DFT results

compound; system; functional; remark; breaking Ru-C bond distance at the TS [angstrom]; ν‡ (magnitude of the imaginary frequency, fixed slab) [cm-1]; net QTAIM charge on the adsorbate in the transition state [e]; zero-point energy correction to the forward activation energy [eV]
reaction Ru(tmm)(CO)3* → Ru(tmm)(CO)2* + CO* on Al-terminated RuAl(100) precovered with 6.2 CH3 per nm²; 1.61 nm² cell, tmm: trimethylenemethane; rev-vdW-DF2; DFT didn't follow the whole path; 3.03; 30; -2.64; -0.04